Computed values

Formula  Symmetry  Functional  Remark  E$_{form}$ [eV/atom]  experimental value
ZrTi$_{4}$N$_{5}$  I4/m  PET-OMAD-S (machine-learned potential)  -  -1.93  -
Al$_{2}$InGaSb$_{4}$  P$\bar{4}$2m  PET-OMAD-S (machine-learned potential)  -  -0.10  -
4H-SnS$_{2}$  -  DFT (PBE)  doubtful: it includes the strain energy of another functional's geometry  -0.38  SnS2 (P-3m1): formation enthalpy = -153.6 kJ/mol (298 K)
Hf7ZrC8  P4/mmm  r2SCAN meta-GGA  doubtful: it includes the strain energy of another functional's geometry  -1.13  -
PtNi$_{3}$Al$_{4}$  Cmmm  DFT (PBE)  doubtful: it includes the strain energy of another functional's geometry  -0.70  -
InGaSSe  P6$_{3}$mc  MACE-MPA-0+D3(BJ) (machine-learned potential)  -  -0.58  -
VMn$_{7}$N$_{2}$  P4/mmm  r2SCAN meta-GGA  doubtful: it includes the strain energy of another functional's geometry  -0.03  -
HfZrO$_{2}$STe  P2$_{1}$  r2SCAN meta-GGA  doubtful: it includes the strain energy of another functional's geometry  -2.47  -
ScNbC$_{2}$  R$\bar{3}$m  AM05  doubtful: it includes the strain energy of another functional's geometry  -0.71  -
Pt$_{2}$GeSi  Pmn2$_{1}$  DFT (PBEsol)  -  -0.61  -
NbAsP  Cm  DFT-LDA  doubtful: it includes the strain energy of another functional's geometry  -0.68  -
Cs$_{2}$SnGeBr$_{6}$  P4/mmm  PET-OMat-S (machine-learned potential)  -  -1.30  -
Mg$_{2}$TiSnO$_{6}$  R3  DFT-LDA  -  -2.73  -
K$_{2}$PdAs$_{2}$  Cmcm  DFT (PBE)  doubtful: it includes the strain energy of another functional's geometry  -0.51  -
Ge$_{2}$SiN$_{4}$  Pm  DFT (PBEsol)  doubtful  -0.47  -
In$_{5}$GaAs$_{5}$P  Pm  MACE-MPA-0+D3(BJ) (machine-learned potential)  -  -0.20  -